3C-silicon carbide [F-43m, cubic], substitutional Mn impurity at the Si site (Mn_Si), spin-polarized, total moment 3 μB at charge state 0 and 4 μB at charge state -1 / HISS + one-dimensional multiphonon theory with HSE06 coupling (remark: the carrier changes its orbital on the way; from an extrapolated curve; such values missed their lab check badly, and real capture can be far faster) / direct multiphonon electron capture cross-section at 300 K, charge state 0 1.9e-17 cm²
gaseous ZnCl(OPh), name: chloro(phenoxo)zinc / binary-encounter-Bethe (BEB) theory on G0W0 levels//ωB97X-D3(BJ) (remark: not checked against measurements) / total electron-impact ionization cross section at 70 eV 21.0 Å² / total electron-impact ionization cross section at 100 eV 20.8 Å² / total electron-impact ionization cross section at 200 eV 17.0 Å² / total electron-impact ionization cross section at 500 eV 10.4 Å² / total electron-impact ionization cross section at 1000 eV 6.49 Å²
clean monoclinic HfO2(001) surface, surface Hf atom (bonded to 5 O and H; 0.9 Å below the adsorbate-free surface's top heavy atom; one of 2 alike) beside reacted GeH4 (split into GeH3 (on O) and H (on Hf)), coverage 0.95 × 10¹⁴ cm⁻² / r2SCAN on r2SCAN+rVV10 geometries (remark: the surface is metastable, as it has a lower form; other products may be lower) / Q_Bader of Hf (ground state) 2.59 e / net Bader charge of the core-ionized hafnium atom, core-hole charge included 2.70 e / range of initial-state Hf 4f7/2 core-level shifts among like atoms (max − min) 0.18 eV
α-cristobalite SiO2(101) with 4.9 single silanols per nm², band of the O-H stretch of hydrogen-bonded OH bonded to Hf and Si (one mode per cell) at the reacting site before the step O-HfCl3* + O → O-HfOCl2* + Cl (earlier: HfCl4 binds at O-H and loses Cl as HCl), 1.6 nm² cell / r2SCAN+rVV10 / mean bond length ⟨r⟩ of the stretching bonds 0.978 angstrom / interatomic force constant along the bond axis, from the Cartesian Hessian 42.9 eV/Å² / H-bond contact distance between H and O 2.15 angstrom
bare (100) face of diamond, reconstructed 2×1 with symmetric dimers, O atom (in C2H3O2; bonded to C, and to C of the surface; one of 2 alike) of reacted acetic acid (split into C2H3O2 (on C) and H (on C)), coverage 0.99 × 10¹⁴ cm⁻² / HSE06 ΔSCF on r2SCAN+rVV10 geometries (remark: other products may be lower) / binding energy E_b of the oxygen 1s level with respect to the vacuum level of the surface without adsorbates (calibrated to one measured line) 537.53 eV
rhombohedral antimony(III) telluride, interstitial P atom (P_i) / HSE06 (remark: a lower state may be missing; a charge may not be stable; this method missed its lab check) / q_max (stable charge states) 1 e
elementary step WBr5* + B* → WBr4* + BBr* on W(110) / harmonic transition-state theory on r2SCAN+rVV10//rev-vdW-DF2 (remark: the same calculation in rev-vdW-DF2 missed its lab check on barriers; close to its periodic image, so may depend on the cell's size; the path's real top is probably higher; only an estimate, as no saddle converged; further bonds break past the saddle) / log₁₀(k_1/s⁻¹), forward step, per site with θ = 1 for each adsorbed reactant, T = 200 °C 7.2 / log₁₀(k_1/s⁻¹), forward step, per site with θ = 1 for each adsorbed reactant, T = 300 °C 8.2 / log₁₀(k_1/s⁻¹), forward step, per site with θ = 1 for each adsorbed reactant, T = 400 °C 8.9 / log10 k_b (s⁻¹ per site, unit coverages) at 300 °C 5.2
B3-type AlN with cation-site occupancies of 16.7% Be and 16.7% Ti, zero stress, one Al32Be8Ti8N48 special quasirandom structure (SQS) / r2SCAN+rVV10 / CN_eff(N) 4.0 / mean interatomic distance from N to its bonded neighbors 1.882 angstrom
RuH2(PF3)4* → RuH2(PF3)3* + PF3* step on Al-terminated RuAl(100) already holding 1.9 CH3CH(CH2)CH3* per nm², surface cell area 1.61 nm² / RPBE//rev-vdW-DF2 (remark: an adsorbed state may be short-lived; further bonds break past the saddle; the reactant is unbound in this method, so this means little) / activation barrier relative to the adsorbed reactant 0.93 eV
gaseous SnMe3Br, name: bromotrimethyltin / binary-encounter-Bethe (BEB) theory on G0W0 levels//ωB97X-D3(BJ) (remark: this method missed its lab check) / σ_max (total electron-impact ionization) 18.3 Å²
Ge(100)-(2×1):H, one H per surface dimer atom, reaction Ge-H* + SiH(NMe2)3 → Ge-SiH(NMe2)2* + HNMe2 (ligand exchange on a hydrogen-ended surface), 1.28 nm² surface cell / r2SCAN+rVV10 (remark: not checked against measurements; includes a rearrangement after desorption) / ΔE_des of the gaseous product -0.06 eV
reaction Rh(EtCp)(cod)* → Rh(EtCp)* + cod* on Rh(111) precovered with 5.7 CO per nm², 1.57 nm² cell, cod: 1,5-cyclooctadiene / optB88-vdW//rev-vdW-DF2 (remark: the same calculation in rev-vdW-DF2 missed its lab check on clean surfaces' barriers; the barrier may be too high, as the path starts above the reactants' lowest state; any barrier to entering the layer is left out; DFT didn't follow the whole path) / TS energy vs. gas-phase reactant -0.91 eV
N2H4* → 2 NH2* on PF3-precovered Ir(111) (2.9 PF3/nm²), surface cell area 1.03 nm² / optB88-vdW//rev-vdW-DF2 (remark: not checked against measurements) / ΔE_rxn (species adsorbed separately) -1.01 eV
Ti2Ni-type Mg2Pd / r2SCAN / cell parameter a 12.023 angstrom
Si-centred dangling bond with mixed Si₂Ge back-bonding near SiO2 on Si-strained Si0.75Ge0.25(110), 0.8 Å into the Si0.75Ge0.25 from interface 2, total charge 0, reaction: Si• + H2O → Si-OH + H / r2SCAN (remark: one path at one site in one model; the bonds that change differ from those named; the released atom ends up bonded, not free; not checked against measurements) / activation energy for the reverse reaction, E_a,r 0.45 eV
(0001) face of bare titanium, ordered monolayer of the thiol C12H26S (R-SH → RS* + ½ H2, R = dodecyl), coverage 5.39 molecules nm⁻², 2 per surface cell / rev-vdW-DF2 (remark: this kind of calculation missed its lab check; r2SCAN+rVV10's magnetism here may be an artefact; such tilts were far too large; without spin, though the layer may be magnetic) / average chain tilt angle with respect to the surface normal 28.5 deg